Calculated properties

## alpha-Al<sub>2</sub>O<sub>3</sub> (R-3c), Y<sub>Al</sub>–F<sub>O</sub> pair, q = 0, S = 1/2, approximately C1 symmetry
r²SCAN on HSE06 geometries results
remark: this charge is never the stable one
net spin on all the Al atoms: 0.33 electrons
net spin on all the F atoms: 0.11 electrons
net spin on all the O atoms: 0.24 electrons
net spin on all the Y atoms: 0.31 electrons

## AlI<sub>3</sub>* → AlI<sub>2</sub>* + I* on a NiAl(110) slab (Al/Ni-terminated) with a preadsorbed EtCp coverage of 3.0 nm⁻², cell cross-section 1.64 nm^2
RPBE//rev-vdW-DF2 results
remark: the saddle has no imaginary mode on a rigid slab; any barrier to entering the layer is left out
energy of the transition state relative to the gas-phase reactant: 1.13 eV

## amorphous indium gallium zinc oxide with an atomic ratio of In:Ga:Zn = 3:2:1, Zn atom (bonded to 4 O; 2.95 Å from the defect) at interstitial H (charge -1; as a hydroxyl; nearest metals Ga at 2.4 Å, In at 2.8 Å, Zn at 2.9 Å, Zn at 3.0 Å and Ga at 3.6 Å)
DFT (r2SCAN) results
remark: such values missed their lab check; a learned potential made the glass; it may ionize in a larger cell; metals trap two of the electrons, and in HSE06 such forms are almost never as stable as charge +1; includes a lasting rearrangement of the glass
quadrupole coupling C_Q of ⁶⁷Zn: 25.9 MHz
field-gradient asymmetry η: 0.63

## hexagonal GaN, Sn<sub>Ga</sub>–Cd<sub>Ga</sub> pair, ground-state structure at each charge state q
hybrid DFT (HSE06) results
remark: not checked against measurements
transition level above the valence band top at a hydrostatic volume change of -1.5% (+1/0): 0.098 eV
transition level above the valence band top at a hydrostatic volume change of +1.5% (+1/0): 0.122 eV
transition level above the valence band top at +2% biaxial strain in the (001) plane (+1/0): 0.148 eV
transition level above the valence band top at -1% strain under uniaxial stress along [100] in the most favourable orientation (+1/0): 0.041 eV
transition level above the valence band top at +1% strain under uniaxial stress along [100] in the most favourable orientation (+1/0): 0.106 eV

## Ge (Fd-3m), Si on Ge's site at the perfect screw dislocation, Burgers vector 1/2⟨110⟩, line along ⟨110⟩, core structure: glide set, reconstructed with a double period, one defect per 16.1 Å of line
HSE06 on r²SCAN geometries results
remark: the same calculation in r2SCAN missed its lab check in Si; an electronic state is unsure
binding energy to the dislocation (positive if they attract, Fermi level 0.17 eV above the valence band): 0.02 eV
binding energy to the dislocation (positive if they attract, Fermi level 0.42 eV above the valence band): 0.02 eV

## gas-phase insertion Mo((CH3)3CN)2Cl2 + SiF2 → Mo((CH3)3CN)2(SiClF2)Cl
PBE0-D3(BJ)//ωB97X-D3(BJ) results
remark: the same calculation in ωB97M-V missed its lab check on transition metals' reaction enthalpies
reaction enthalpy at 298 K: -163.5 kJ/mol

## Ti<sub>3</sub>SiC<sub>2</sub> (P6<sub>3</sub>/mmc), vacancy-mediated rhodium diffusion, replacing silicon, with a silicon-site vacancy as its partner
DFT (r2SCAN) results
Bader charge of Rh (in the lowest state): -1.27 e
magnetic moment of Rh (in the lowest state): 0 μB
relaxation volume (in the lowest state): 5.8 Å³
shortest Rh-Si distance (in the lowest state): 2.66 Å
shortest Rh-Ti distance (in the lowest state): 2.75 Å

## α-Ga<sub>2</sub>O<sub>3</sub> in space group R-3c with F on 1.04% of its O sites, N(F) = 6.5×10²⁰ cm⁻³, neutral dopants on a regular lattice, r2SCAN cell of the dopant-free crystal, SOC off
TASK on r²SCAN geometries results
remark: not checked against measurements
Fermi level above the conduction band edge: 0.822 eV

## zircon (ZrSiO<sub>4</sub>), point defect La<sub>Zr</sub>, q = 0, S = 1/2, approximately C1 symmetry
DD-PBE0 on HSE06 geometries results
remark: the defect's images may have set the spin's place
net spin on all the La atoms: 0.00 electrons
net spin on all the O atoms: 1.03 electrons
net spin on all the Si atoms: -0.01 electrons
net spin on all the Zr atoms: -0.02 electrons

## COS precursor or reactant on an unpassivated monoclinic ZrO<sub>2</sub>(-111) surface, molecular adsorption, coverage 0.75 nm⁻²
r²SCAN+rVV10 results
remark: not checked against measurements
adsorption energy (negative if bound): -1.41 eV

## gas-phase formation of TaH<sub>3</sub>(CH<sub>3</sub>O)<sub>2</sub> and CH<sub>3</sub>OH from TaH<sub>2</sub>(CH<sub>3</sub>O)<sub>3</sub> and H<sub>2</sub> by protonolysis
transition-state theory with Eckart tunneling on PBE0-D3(BJ)//ωB97X-D3(BJ) results
remark: the same calculation in ωB97M-V missed its lab check on rates
log10 of the rate constant in cm³ molecule⁻¹ s⁻¹ (100 °C, high-pressure limit): -27.5
log10 of the rate constant in cm³ molecule⁻¹ s⁻¹ (200 °C, high-pressure limit): -24.3
log10 of the rate constant in cm³ molecule⁻¹ s⁻¹ (300 °C, high-pressure limit): -22.2
log10 of the rate constant in cm³ molecule⁻¹ s⁻¹ (400 °C, high-pressure limit): -20.7

## single Pd adatom on 4H-SiC(0001), with one H on each top Si atom
r²SCAN+rVV10 results
distance to the nearest H atom (at the easiest hop's saddle): 1.69 Å
height above the clean surface's outermost atom (at the easiest hop's saddle): 0.42 Å
Bader charge (at the easiest hop's saddle): -0.16 e
magnitude of its Hirshfeld spin moment (at the easiest hop's saddle): 0.00 μB